α-trisilicon tetranitride, gold incorporated on the silicon sublattice (AuSi), at the 6c position, 4 × N at ⟨d⟩ = 1.74 Å / r²SCAN / shortest Au–N bond length, q = -3: 2.04 angstrom / Au displacement from the ideal lattice site, charge state -3: 0.89 angstrom
Ru(C6H6)(chd) adsorbed on Ru(0001) precovered with 7.5 NH per nm², 1.59 nm² cell, chd: 1,3-cyclohexadiene / rev-vdW-DF2 (remark: this method missed its lab check on clean surfaces) / adsorption energy E_ads (negative = bound): -0.84 eV
HfO2/Si(001) interface, O atom (bonded to 4 Hf at 2.05 to 2.27 Å; 2.6 Å from the defect's centre; 4.4 Å into the amorphous HfO2 from the interface) at an O vacancy (charge 0; 4.2 Å into the amorphous HfO2 from the interface) in a stack / PBEsol ΔSCF on HSE06 geometries (remark: atoms' shifts narrowly missed their lab check; one small model of the interface) / O 1s core-level shift with respect to the mean binding energy in the interior of a-HfO2 without the defect: 0.43 eV / initial-state O 1s CLS vs. the mean line of the defect-free a-HfO2 interior: 0.45 eV / final-state contribution to the O 1s core-level shift relative to the mean line inside defect-free amorphous HfO2: -0.02 eV
gaseous Ir(OMe), name: methoxoiridium / ωB97M-V//ωB97X-D3(BJ) (remark: not checked against measurements) / adiabatic ionization potential: 8.25 eV / vertical electron affinity (VEA): 1.15 eV
pristine Mo(110), bis(tert-butylimido)bis(dimethylamido)molybdenum adsorbed on a full inhibitor layer of ethanol (bound by EtOH → C2H5O* + ½ H2; 5.9 per nm²), less one molecule per cell,, 1.54 nm² supercell / r2SCAN+rVV10 (remark: not checked against measurements; the reference layer relaxed to a lower form) / non-dissociative adsorption energy (negative if bound): -0.76 eV
amorphous InGaZnO4 of low density (5.24 g/cm³), O atom (neighbours Ga at 1.82 Å (which has 4 O), Zn at 2.01 Å (4 O), Zn at 2.01 Å (4 O), Zn at 2.09 Å (4 O)), defect-free, quenched sample 4, 1 eV broadening, energy scale calibrated to ZnO's measured peak / r2SCAN with half a core hole (remark: such values missed their lab check; a learned potential made the glass) / O K-edge onset energy (σ = 0.25 Mb): 532.42 eV / center of gravity of the O K-edge absorption from 528 to 548 eV: 538.97 eV / photon energy hν of the single maximum in the O K-edge photoabsorption cross-section: 536.7 eV
the reaction BOC(CF3)(CHC(CF3)(O))* → hfac* + B* on Cu(111), hfac: hexafluoroacetylacetonate / harmonic transition-state theory on RPBE//rev-vdW-DF2 / log10(k1/s⁻¹), forward step, T = 200 °C: -9.6 / log10(k1/s⁻¹), forward step, T = 300 °C: -5.7 / log10(k1/s⁻¹), forward step, T = 400 °C: -3.0 / common logarithm of the rate constant of the back reaction in s⁻¹ per site, at 300 °C and unit coverages: 11.3
Br adsorbed on clean RuAl(110), coverage 16.0 nm⁻², reaction 1/2 Br2(g) → Br(surface), 1.00 nm² surface cell / rev-vdW-DF2//r2SCAN+rVV10 (remark: r2SCAN+rVV10 missed its lab check; a rebuilt layer, which a real surface needn't reach; r2SCAN+rVV10's magnetism here may be an artefact) / mean reaction energy between zero coverage and this coverage: -1.32 eV / average reaction energy from 12.0 per nm² to this coverage: -0.48 eV